Sc2In3AlN6 [Fmmm], Fmmm atomic arrangement with 67% mixed pairs
functional: PET-MAD-S 1.6 (machine-learned potential)
bulk modulus: 204 GPa

SiGeO4 [I41md]
functional: rigid-ion Morse (force field)
volume: 8.9 Å³ per atom

SnSi4Ge5 [I-4], +1% strain applied along the [001] axis
functional: GLLB-SC
electron effective mass: 0.27 electron masses

K2NaScF6 [P4/mmm], (110)-plane biaxial strain: -0.8%
functional: GGA-PBE
remark: doubtful
electron effective mass: 4.20 electron masses

Ni2MnHg [Fm-3m], using the Ni2MnIn cell parameters
functional: GGA-PBEsol
mean distance to the nearest neighbour: 2.580 Å
mean distance from the Hg site to its 8 nearest neighbours: 2.580 Å

C3Si7 [R3m]
functional: r²SCAN
density: 2.840 g/cm³
mean distance to the nearest neighbour: 1.980 Å
lattice constant a: 3.306 Å
lattice constant c: 43.12 Å
mean distance from the C site to its 4 nearest neighbours: 1.970 Å

PtCuAl3 [P3m1]
functional: GGA-PBE
volume: 15.8 Å³ per atom

rubidium cadmium tribromide (RbCdBr3) [P63mc]
functional: r²SCAN
electron effective mass: 0.34 electron masses